We ran r2SCAN on an oxygen–phosphorus defect pair (OC–PC) in 4H-SiC (4H polytype, charge +1, on the C site with 4 Si at 1.89 Å) and found that its Bader charge of Si (one atom 4.2 Å from the defect's centre) is 2.75 e, its Bader charge of C (one atom 4.4 Å from the defect's centre) is -2.66 e and its Bader charge of C (one atom 4.7 Å from the defect's centre) is -2.72 e.
When an In atom (neighbours O at 2.01, 2.10, 2.14, 2.21, 2.39 and 2.51 Å; nearest metal Ga at 2.96 Å; 2.54 Å from the defect) at interstitial H (charge +1; as a hydroxyl; nearest metals Zn at 2.3 Å, In at 2.5 Å, Zn at 2.6 Å, In at 2.6 Å and In at 2.8 Å) in amorphous In-Ga-Zn oxide (In:Ga:Zn = 2:2:1) is calculated with LAK on r²SCAN geometries (remark: such values missed their lab check, which had only other elements; a learned potential made the glass), the quadrupole coupling C_Q of ¹¹⁵In is 326 MHz and the field-gradient asymmetry η is 0.70.